DFT results

Crystal & Symmetry & Theory & Remark & Ratio of bulk modulus to shear modulus & Longitudinal sound velocity [km/s] & Transverse sound velocity [km/s] & Debye sound velocity v$_D$ [km/s] & Debye temperature T$_D$ [K] & κ$_L$,min [W/m-K] \\
\hline
orthorhombic NiCoLa$_2$Ge$_4$ & Amm2, No. 38 & r2SCAN & metallic, and in good metals electrons carry most of the heat & 1.71 & 4.84 & 2.77 & 3.08 & 342 & 0.80 \\
monoclinic ZnCu$_2$Ca$_2$ & C2/c, No. 15 & r2SCAN & metallic, and in good metals electrons carry most of the heat & 2.46 & 4.25 & 2.18 & 2.45 & 266 & 0.64 \\
hexagonal Pt$_2$Zr$_6$P & P$\bar{6}$2m, No. 189 & r2SCAN & metallic, and in good metals electrons carry most of the heat & 5.39 & 4.48 & 1.73 & 1.96 & 216 & 0.60 \\
orthorhombic RhNi$_5$Sc$_6$ & Cmmm, No. 65 & r2SCAN & metallic, and in good metals electrons carry most of the heat & 2.47 & 5.66 & 2.90 & 3.25 & 386 & 1.0 \\
Ca2ZrRuO6 & P21/c & r2SCAN & - & 2.30 & 7.42 & 3.89 & 4.36 & 564 & 1.6 \\
cubic IrCoZrMg & F$\bar{4}$3m, No. 216 & r2SCAN & metallic, and in good metals electrons carry most of the heat & 2.22 & 4.92 & 2.61 & 2.92 & 346 & 0.90 \\
ScHf4Zr3N8 & R-3m & r2SCAN & metallic, and in good metals electrons carry most of the heat & 1.59 & 6.92 & 4.05 & 4.49 & 588 & 1.6 \\
double perovskite RuHoSr$_2$O$_6$ & - & r2SCAN & - & 2.05 & 6.21 & 3.38 & 3.77 & 470 & 1.3 \\
Co5InGa4 & P4/mmm & r2SCAN & metallic, and in good metals electrons carry most of the heat & 1.79 & 5.47 & 3.09 & 3.44 & 443 & 1.2 \\
BaCrSi4O10 & P4/ncc & r²SCAN+U & - & 2.90 & 6.33 & 3.08 & 3.46 & 423 & 1.2 \\
orthorhombic MnVP$_2$ & Pmc2$_1$, No. 26 & r2SCAN & metallic, and in good metals electrons carry most of the heat & 0.84 & 6.15 & 4.17 & 4.55 & 564 & 1.4 \\
triclinic RuBaF$_6$ & P$\bar{1}$, No. 2 & r2SCAN & - & 1.88 & 3.75 & 2.09 & 2.33 & 286 & 0.75 \\